According to DFT-r2SCAN, zinc at the coincidence-lattice interface between the (0001) face of Ru and the (001) face of TiN (one solute atom per 1.01 nm², matched at 16:11 surface cells, rotated by 4.3°, TiN strained by 3.1% and -0.2%) (remark: not checked against measurements; an idealized interface, with no sites tried inside the TiN) has a solute segregation energy to the free Ru fracture surface relative to a substitutional site in bulk Ru (negative if bound) of -1.36 eV.

At the DFT-r2SCAN level, Cl at the coincidence boundary between Ru (0001) and trigonal α-quartz SiO2 (0001) terminated by O (one solute atom per 0.82 nm², matched at 13:4 surface cells, rotated by 13.9°, SiO2 strained by -0.9% and -0.9%) (remark: not checked against measurements; an idealized interface, with no sites tried inside the SiO2; a lower, rearranged form isn't counted; may depend strongly on the coverage; the fracture surfaces are metastable; the bare oxygen-rich face may have a lower form) shows a solute segregation energy to the free Ru fracture surface relative to a substitutional site in bulk Ru (negative if bound) of -6.38 eV.

At the DFT-r2SCAN level, Ni at the (10-13)[1-210] symmetric tilt grain boundary in hcp Ru (one solute atom per 0.67 nm²) (remark: not checked against measurements; the host has moments that may be an artifact) shows a ΔE_seg,FS from substitutional bulk Ru, minimum-energy site on either fracture surface, negative if bound of -0.78 eV.